{"formula": "InGaPAs", "sg": "P-4m2, tetragonal", "xc": "PBE+SOC", "CBM effective mass [m₀]": 0.04}
{"formula": "WMo3SSe7", "case": "freestanding sheet", "xc": "WC", "CBM effective mass [m₀]": 0.45}
{"formula": "CuTe2I", "sg": "P21/c, monoclinic", "case": "+4.5% shear, axes [001] and [010]", "xc": "r2SCAN+D3(BJ)", "remark": "doubtful", "CBM effective mass [m₀]": 0.76}
{"formula": "HfGe2Si3N8", "sg": "C2", "xc": "r2SCAN meta-GGA", "CBM effective mass [m₀]": 0.45}
{"formula": "Zr3Si3N8", "sg": "C2, monoclinic", "xc": "DFT (PBEsol)", "CBM effective mass [m₀]": 0.65}
{"formula": "La2CrO6", "sg": "I-42m", "case": "-1.5% biaxial strain in the (001) plane", "xc": "WC", "remark": "doubtful", "CBM effective mass [m₀]": 1.32}
{"formula": "B3N2P", "sg": "Cm, monoclinic", "xc": "DFT (PBEsol)", "CBM effective mass [m₀]": 0.48}
{"formula": "WMoO6", "sg": "P21/m, monoclinic", "xc": "rev-vdW-DF2", "CBM effective mass [m₀]": 0.51}
{"formula": "InGa4N5", "sg": "Imm2, orthorhombic", "xc": "DFT (PBE)", "CBM effective mass [m₀]": 0.10}
{"formula": "Ti3ZrO8", "sg": "P-4m2, tetragonal", "case": "same cell size and shape as Hf3ZrO8", "xc": "r2SCAN meta-GGA", "CBM effective mass [m₀]": 0.90}
{"formula": "ZrSnSSe3", "sg": "P3m1, trigonal", "xc": "r2SCAN+rVV10", "CBM effective mass [m₀]": 0.43}
{"formula": "CdZn2Te3", "sg": "P3m1", "case": "+2% uniaxial strain along [1-100]", "xc": "DFT (PBE)", "CBM effective mass [m₀]": 0.07}